Relaxed structures from a DFT study of an ordered alloy with Sc on 1 of 8 Ga sites in GaN (P63mc); wurtzite structure, neutral Ga7ScN8 cell of symmetry P3m1, in tension along [0001]

They can include metastable forms, forms that only their symmetry keeps from distorting, and reference structures, such as a clean host or a free molecule. Many lattices were held, and may come from another functional.

The crystal with its guest (Ga7ScN8), relaxed in r2SCAN with the lattice free:
{"group": "P3m1", "cell": {"a": 6.458, "c": 5.217}, "sites": [["Ga", "1a", 0, 0, 0.4984], ["Ga", "3d", 0.3347, 0.1673, 0.9984], ["Ga", "3d", 0.5025, 0.0049, 0.5012], ["N", "1a", 0, 0, 0.8764], ["N", "1b", "1/3", "2/3", 0.3999], ["N", "3d", 0.3323, 0.1662, 0.3752], ["N", "3d", 0.5074, 0.0149, 0.8735], ["Sc", "1b", "1/3", "2/3", 0.9962]]}

The crystal with its guest (Ga7ScN8), relaxed in r2SCAN with its tensile strain held at 1% and its other strains free:
{"group": "P3m1", "cell": {"a": 6.444, "c": 5.269}, "sites": [["Ga", "1a", 0, 0, 0.501], ["Ga", "3d", 0.0048, 0.5024, 0.4978], ["Ga", "3d", 0.1674, 0.3347, 0.0009], ["N", "1a", 0, 0, 0.1246], ["N", "1c", "2/3", "1/3", 0.6006], ["N", "3d", 0.0144, 0.5072, 0.1277], ["N", "3d", 0.1662, 0.3324, 0.6258], ["Sc", "1c", "2/3", "1/3", 0.0012]]}

The crystal with its guest (Ga7ScN8), relaxed in r2SCAN with its tensile strain held at 2.5% and its other strains free:
{"group": "P3m1", "cell": {"a": 6.423, "c": 5.347}, "sites": [["Ga", "1a", 0, 0, 0.4993], ["Ga", "3d", 0.3348, 0.1674, 0.9997], ["Ga", "3d", 0.5023, 0.0046, 0.5037], ["N", "1a", 0, 0, 0.8739], ["N", "1b", "1/3", "2/3", 0.3993], ["N", "3d", 0.3326, 0.1663, 0.3728], ["N", "3d", 0.5068, 0.0136, 0.8707], ["Sc", "1b", "1/3", "2/3", 0.0028]]}

The crystal with its guest (Ga7ScN8), relaxed in r2SCAN with its tensile strain held at 5% and its other strains free:
{"group": "P3m1", "cell": {"a": 6.392, "c": 5.478}, "sites": [["Ga", "1a", 0, 0, 0.5006], ["Ga", "3d", 0.3346, 0.1673, 0.9995], ["Ga", "3d", 0.5021, 0.0043, 0.4944], ["N", "1a", 0, 0, 0.1276], ["N", "1b", "1/3", "2/3", 0.6013], ["N", "3d", 0.3329, 0.1665, 0.6288], ["N", "3d", 0.5062, 0.0124, 0.1314], ["Sc", "1b", "1/3", "2/3", 0.9921]]}

The crystal with its guest (Ga7ScN8), relaxed in r2SCAN with its tensile strain held at 7.5% and its other strains free:
{"group": "P3m1", "cell": {"a": 6.369, "c": 5.608}, "sites": [["Ga", "1a", 0, 0, 0.4979], ["Ga", "3d", 0.3348, 0.1674, 0.0003], ["Ga", "3d", 0.502, 0.0039, 0.5069], ["N", "1a", 0, 0, 0.871], ["N", "1b", "1/3", "2/3", 0.3995], ["N", "3d", 0.3334, 0.1667, 0.3705], ["N", "3d", 0.5055, 0.0109, 0.8674], ["Sc", "1b", "1/3", "2/3", 0.0126]]}

The crystal with its guest (Ga7ScN8), relaxed in r2SCAN with its tensile strain held at 10% and its other strains free:
{"group": "P3m1", "cell": {"a": 6.35, "c": 5.738}, "sites": [["Ga", "1a", 0, 0, 0.5039], ["Ga", "3d", 0.0037, 0.5019, 0.4922], ["Ga", "3d", 0.1675, 0.3349, 0.0011], ["N", "1a", 0, 0, 0.1285], ["N", "1c", "2/3", "1/3", 0.5997], ["N", "3d", 0.0093, 0.5047, 0.1332], ["N", "3d", 0.1669, 0.3338, 0.6294], ["Sc", "1c", "2/3", "1/3", 0.9842]]}

The crystal with its guest (Ga7ScN8), relaxed in r2SCAN with its tensile strain held at 12.5% and its other strains free:
{"group": "P3m1", "cell": {"a": 6.339, "c": 5.869}, "sites": [["Ga", "1c", "2/3", "1/3", 0.4908], ["Ga", "3d", 0.0017, 0.5008, 0.9949], ["Ga", "3d", 0.1683, 0.3366, 0.5081], ["N", "1a", 0, 0, 0.402], ["N", "1c", "2/3", "1/3", 0.8745], ["N", "3d", 0.0013, 0.5006, 0.3727], ["N", "3d", 0.1705, 0.3409, 0.8674], ["Sc", "1a", 0, 0, 0.0194]]}

The crystal with its guest (Ga7ScN8), relaxed in r2SCAN with its tensile strain held at 15% and its other strains free:
{"group": "P3m1", "cell": {"a": 6.34, "c": 5.999}, "sites": [["Ga", "1c", "2/3", "1/3", 0.4778], ["Ga", "3d", 0.0022, 0.5011, 0.9865], ["Ga", "3d", 0.168, 0.336, 0.507], ["N", "1a", 0, 0, 0.4031], ["N", "1c", "2/3", "1/3", 0.8839], ["N", "3d", 0.0028, 0.5014, 0.3803], ["N", "3d", 0.1693, 0.3386, 0.869], ["Sc", "1a", 0, 0, 0.0231]]}

The crystal with its guest (Ga7ScN8), relaxed in r2SCAN with its tensile strain held at 13.3% and its other strains free:
{"group": "P3m1", "cell": {"a": 6.338, "c": 5.911}, "sites": [["Ga", "1a", 0, 0, 0.5147], ["Ga", "3d", 0.0031, 0.5015, 0.492], ["Ga", "3d", 0.1676, 0.3352, 0.0073], ["N", "1a", 0, 0, 0.1217], ["N", "1c", "2/3", "1/3", 0.598], ["N", "3d", 0.0068, 0.5034, 0.1325], ["N", "3d", 0.1677, 0.3353, 0.625], ["Sc", "1c", "2/3", "1/3", 0.9793]]}

The crystal with its guest (Ga7ScN8), relaxed in r2SCAN with its tensile strain held at 12.9% and its other strains free:
{"group": "P3m1", "cell": {"a": 6.339, "c": 5.89}, "sites": [["Ga", "1a", 0, 0, 0.4875], ["Ga", "3d", 0.3351, 0.1675, 0.9937], ["Ga", "3d", 0.5016, 0.0032, 0.508], ["N", "1a", 0, 0, 0.8769], ["N", "1b", "1/3", "2/3", 0.4019], ["N", "3d", 0.3351, 0.1675, 0.3742], ["N", "3d", 0.5036, 0.0072, 0.8673], ["Sc", "1b", "1/3", "2/3", 0.0201]]}

The crystal with its guest (Ga7ScN8), relaxed in PBEsol with the lattice free:
{"group": "P3m1", "cell": {"a": 6.451, "c": 5.212}, "sites": [["Ga", "1b", "1/3", "2/3", 0.5014], ["Ga", "3d", 0.1661, 0.3322, 0.0014], ["Ga", "3d", 0.3286, 0.1643, 0.499], ["N", "1b", "1/3", "2/3", 0.1235], ["N", "1c", "2/3", "1/3", 0.6014], ["N", "3d", 0.1672, 0.3343, 0.6247], ["N", "3d", 0.3192, 0.1596, 0.1263], ["Sc", "1c", "2/3", "1/3", 0.0035]]}

The crystal with its guest (Ga7ScN8), relaxed in PBEsol with its tensile strain held at 1% and its other strains free:
{"group": "P3m1", "cell": {"a": 6.435, "c": 5.264}, "sites": [["Ga", "1b", "1/3", "2/3", 0.5008], ["Ga", "3d", 0.1661, 0.3322, 0.0007], ["Ga", "3d", 0.3286, 0.1643, 0.4979], ["N", "1b", "1/3", "2/3", 0.1247], ["N", "1c", "2/3", "1/3", 0.6018], ["N", "3d", 0.1671, 0.3343, 0.6258], ["N", "3d", 0.3196, 0.1598, 0.1276], ["Sc", "1c", "2/3", "1/3", 0.0007]]}

The crystal with its guest (Ga7ScN8), relaxed in PBEsol with its tensile strain held at 2.5% and its other strains free:
{"group": "P3m1", "cell": {"a": 6.415, "c": 5.342}, "sites": [["Ga", "1a", 0, 0, 0.5001], ["Ga", "3d", 0.3346, 0.1673, 0.9998], ["Ga", "3d", 0.5022, 0.0045, 0.4965], ["N", "1a", 0, 0, 0.1261], ["N", "1b", "1/3", "2/3", 0.6024], ["N", "3d", 0.3326, 0.1663, 0.6272], ["N", "3d", 0.5065, 0.013, 0.1292], ["Sc", "1b", "1/3", "2/3", 0.9972]]}

The crystal with its guest (Ga7ScN8), relaxed in PBEsol with its tensile strain held at 5% and its other strains free:
{"group": "P3m1", "cell": {"a": 6.383, "c": 5.473}, "sites": [["Ga", "1c", "2/3", "1/3", 0.5002], ["Ga", "3d", 0.0013, 0.5006, 0.001], ["Ga", "3d", 0.1687, 0.3375, 0.5057], ["N", "1a", 0, 0, 0.3971], ["N", "1c", "2/3", "1/3", 0.8719], ["N", "3d", 0.1724, 0.3449, 0.8687], ["N", "3d", 0.5002, 0.0004, 0.371], ["Sc", "1a", 0, 0, 0.0079]]}

The crystal with its guest (Ga7ScN8), relaxed in PBEsol with its tensile strain held at 7.5% and its other strains free:
{"group": "P3m1", "cell": {"a": 6.358, "c": 5.603}, "sites": [["Ga", "1a", 0, 0, 0.5006], ["Ga", "3d", 0.0038, 0.5019, 0.4929], ["Ga", "3d", 0.1673, 0.3347, 0.9989], ["N", "1a", 0, 0, 0.1293], ["N", "1c", "2/3", "1/3", 0.6024], ["N", "3d", 0.01, 0.505, 0.1329], ["N", "3d", 0.1666, 0.3332, 0.63], ["Sc", "1c", "2/3", "1/3", 0.9875]]}

The crystal with its guest (Ga7ScN8), relaxed in PBEsol with its tensile strain held at 10% and its other strains free:
{"group": "P3m1", "cell": {"a": 6.338, "c": 5.733}, "sites": [["Ga", "1b", "1/3", "2/3", 0.5029], ["Ga", "3d", 0.1659, 0.3318, 0.0002], ["Ga", "3d", 0.3298, 0.1649, 0.4923], ["N", "1b", "1/3", "2/3", 0.1288], ["N", "1c", "2/3", "1/3", 0.6014], ["N", "3d", 0.1665, 0.333, 0.6296], ["N", "3d", 0.3249, 0.1625, 0.1337], ["Sc", "1c", "2/3", "1/3", 0.9835]]}

The crystal with its guest (Ga7ScN8), relaxed in PBEsol with its tensile strain held at 12.5% and its other strains free:
{"group": "P3m1", "cell": {"a": 6.327, "c": 5.864}, "sites": [["Ga", "1a", 0, 0, 0.5079], ["Ga", "3d", 0.3348, 0.1674, 0.0037], ["Ga", "3d", 0.5016, 0.0032, 0.4921], ["N", "1a", 0, 0, 0.1261], ["N", "1b", "1/3", "2/3", 0.5999], ["N", "3d", 0.3346, 0.1673, 0.6277], ["N", "3d", 0.5033, 0.0067, 0.1331], ["Sc", "1b", "1/3", "2/3", 0.9802]]}

The crystal with its guest (Ga7ScN8), relaxed in PBEsol with its tensile strain held at 15% and its other strains free:
{"group": "P3m1", "cell": {"a": 6.326, "c": 5.994}, "sites": [["Ga", "1a", 0, 0, 0.5197], ["Ga", "3d", 0.3354, 0.1677, 0.0112], ["Ga", "3d", 0.5013, 0.0026, 0.4922], ["N", "1a", 0, 0, 0.1179], ["N", "1b", "1/3", "2/3", 0.5983], ["N", "3d", 0.3362, 0.1681, 0.6219], ["N", "3d", 0.5021, 0.0043, 0.132], ["Sc", "1b", "1/3", "2/3", 0.9764]]}

The crystal with its guest (Ga7ScN8), relaxed in PBEsol with its tensile strain held at 17.5% and its other strains free:
{"group": "P3m1", "cell": {"a": 6.347, "c": 6.124}, "sites": [["Ga", "1a", 0, 0, 0.647], ["Ga", "3d", 0.3487, 0.1744, 0.005], ["Ga", "3d", 0.5015, 0.003, 0.4963], ["N", "1a", 0, 0, 0.9886], ["N", "1b", "1/3", "2/3", 0.5987], ["N", "3d", 0.348, 0.174, 0.625], ["N", "3d", 0.5015, 0.003, 0.1312], ["Sc", "1b", "1/3", "2/3", 0.9772]]}

The crystal with its guest (Ga7ScN8), relaxed in PBEsol with its tensile strain held at 16.25% and its other strains free, with forces of up to 0.10 eV/Å left:
{"group": "P3m1", "cell": {"a": 6.346, "c": 6.059}, "sites": [["Ga", "1a", 0, 0, 0.3545], ["Ga", "3d", 0.3489, 0.1745, 0.9973], ["Ga", "3d", 0.5016, 0.0033, 0.5065], ["N", "1a", 0, 0, 0.0097], ["N", "1b", "1/3", "2/3", 0.4009], ["N", "3d", 0.3488, 0.1744, 0.373], ["N", "3d", 0.5018, 0.0036, 0.8662], ["Sc", "1b", "1/3", "2/3", 0.0219]]}

The crystal with its guest (Ga7ScN8), relaxed in PBEsol with its tensile strain held at 15.62% and its other strains free:
{"group": "P3m1", "cell": {"a": 6.328, "c": 6.026}, "sites": [["Ga", "1b", "1/3", "2/3", 0.4739], ["Ga", "3d", 0.3357, 0.1678, 0.5081], ["Ga", "3d", 0.501, 0.0021, 0.986], ["N", "1a", 0, 0, 0.4024], ["N", "1b", "1/3", "2/3", 0.8852], ["N", "3d", 0.3369, 0.1685, 0.8686], ["N", "3d", 0.5019, 0.0038, 0.3805], ["Sc", "1a", 0, 0, 0.025]]}

The crystal with its guest (Ga7ScN8), relaxed in PBEsol with its tensile strain held at 13.81% and its other strains free:
{"group": "P3m1", "cell": {"a": 6.324, "c": 5.932}, "sites": [["Ga", "1a", 0, 0, 0.5144], ["Ga", "3d", 0.0029, 0.5015, 0.4918], ["Ga", "3d", 0.1675, 0.335, 0.0068], ["N", "1a", 0, 0, 0.1221], ["N", "1c", "2/3", "1/3", 0.5991], ["N", "3d", 0.0055, 0.5028, 0.1327], ["N", "3d", 0.1678, 0.3355, 0.6253], ["Sc", "1c", "2/3", "1/3", 0.9782]]}

The crystal with its guest (Ga7ScN8), relaxed in RPBE with the lattice free:
{"group": "P3m1", "cell": {"a": 6.57, "c": 5.311}, "sites": [["Ga", "1c", "2/3", "1/3", 0.4983], ["Ga", "3d", 0.0017, 0.5009, 0.9982], ["Ga", "3d", 0.169, 0.338, 0.5014], ["N", "1a", 0, 0, 0.3976], ["N", "1c", "2/3", "1/3", 0.8764], ["N", "3d", 0.1731, 0.3463, 0.8741], ["N", "3d", 0.5004, 0.0008, 0.3752], ["Sc", "1a", 0, 0, 0.9973]]}

The crystal with its guest (Ga7ScN8), relaxed in RPBE with its tensile strain held at 1% and its other strains free:
{"group": "P3m1", "cell": {"a": 6.556, "c": 5.364}, "sites": [["Ga", "1a", 0, 0, 0.5012], ["Ga", "3d", 0.0045, 0.5022, 0.4977], ["Ga", "3d", 0.1675, 0.3351, 0.0012], ["N", "1a", 0, 0, 0.1246], ["N", "1c", "2/3", "1/3", 0.603], ["N", "3d", 0.0125, 0.5062, 0.127], ["N", "3d", 0.1663, 0.3326, 0.6257], ["Sc", "1c", "2/3", "1/3", 0.0004]]}

The crystal with its guest (Ga7ScN8), relaxed in RPBE with its tensile strain held at 2.5% and its other strains free:
{"group": "P3m1", "cell": {"a": 6.536, "c": 5.444}, "sites": [["Ga", "1a", 0, 0, 0.4992], ["Ga", "3d", 0.335, 0.1675, 0.9994], ["Ga", "3d", 0.5021, 0.0043, 0.5037], ["N", "1a", 0, 0, 0.874], ["N", "1b", "1/3", "2/3", 0.3967], ["N", "3d", 0.3328, 0.1664, 0.373], ["N", "3d", 0.5059, 0.0118, 0.8716], ["Sc", "1b", "1/3", "2/3", 0.0031]]}

The crystal with its guest (Ga7ScN8), relaxed in RPBE with its tensile strain held at 5% and its other strains free:
{"group": "P3m1", "cell": {"a": 6.509, "c": 5.577}, "sites": [["Ga", "1c", "2/3", "1/3", 0.4985], ["Ga", "3d", 0.0015, 0.5008, 0.9998], ["Ga", "3d", 0.1686, 0.3372, 0.5055], ["N", "1a", 0, 0, 0.3966], ["N", "1c", "2/3", "1/3", 0.8721], ["N", "3d", 0.1719, 0.3438, 0.87], ["N", "3d", 0.5, 0.0001, 0.3717], ["Sc", "1a", 0, 0, 0.0079]]}

The crystal with its guest (Ga7ScN8), relaxed in RPBE with its tensile strain held at 7.5% and its other strains free:
{"group": "P3m1", "cell": {"a": 6.487, "c": 5.709}, "sites": [["Ga", "1a", 0, 0, 0.5026], ["Ga", "3d", 0.0035, 0.5017, 0.4937], ["Ga", "3d", 0.1675, 0.335, 0.0009], ["N", "1a", 0, 0, 0.1276], ["N", "1c", "2/3", "1/3", 0.603], ["N", "3d", 0.009, 0.5045, 0.1311], ["N", "3d", 0.1667, 0.3335, 0.6284], ["Sc", "1c", "2/3", "1/3", 0.9882]]}

The crystal with its guest (Ga7ScN8), relaxed in RPBE with its tensile strain held at 10% and its other strains free:
{"group": "P3m1", "cell": {"a": 6.472, "c": 5.842}, "sites": [["Ga", "1c", "2/3", "1/3", 0.4937], ["Ga", "3d", 0.0017, 0.5009, 0.9965], ["Ga", "3d", 0.1682, 0.3365, 0.5065], ["N", "1a", 0, 0, 0.3981], ["N", "1c", "2/3", "1/3", 0.8742], ["N", "3d", 0.0007, 0.5004, 0.373], ["N", "3d", 0.1704, 0.3408, 0.8689], ["Sc", "1a", 0, 0, 0.0153]]}

The crystal with its guest (Ga7ScN8), relaxed in RPBE with its tensile strain held at 15% and its other strains free:
{"group": "P3m1", "cell": {"a": 6.484, "c": 6.108}, "sites": [["Ga", "1a", 0, 0, 0.6453], ["Ga", "3d", 0.3483, 0.1741, 0.0032], ["Ga", "3d", 0.5015, 0.0031, 0.4947], ["N", "1a", 0, 0, 0.9942], ["N", "1b", "1/3", "2/3", 0.599], ["N", "3d", 0.348, 0.174, 0.625], ["N", "3d", 0.5023, 0.0046, 0.1311], ["Sc", "1b", "1/3", "2/3", 0.9833]]}

The crystal with its guest (Ga7ScN8), relaxed in RPBE with its tensile strain held at 13.75% and its other strains free:
{"group": "P3m1", "cell": {"a": 6.464, "c": 6.041}, "sites": [["Ga", "1c", "2/3", "1/3", 0.4777], ["Ga", "3d", 0.0021, 0.501, 0.9864], ["Ga", "3d", 0.1679, 0.3357, 0.5059], ["N", "1a", 0, 0, 0.4003], ["N", "1c", "2/3", "1/3", 0.8847], ["N", "3d", 0.0027, 0.5013, 0.3809], ["N", "3d", 0.1688, 0.3377, 0.871], ["Sc", "1a", 0, 0, 0.0209]]}

The crystal with its guest (Ga7ScN8), relaxed in RPBE with its tensile strain held at 12.5% and its other strains free:
{"group": "P3m1", "cell": {"a": 6.463, "c": 5.975}, "sites": [["Ga", "1c", "2/3", "1/3", 0.4836], ["Ga", "3d", 0.0019, 0.5009, 0.9912], ["Ga", "3d", 0.168, 0.336, 0.5065], ["N", "1a", 0, 0, 0.3993], ["N", "1c", "2/3", "1/3", 0.8806], ["N", "3d", 0.002, 0.501, 0.377], ["N", "3d", 0.1694, 0.3389, 0.8699], ["Sc", "1a", 0, 0, 0.019]]}
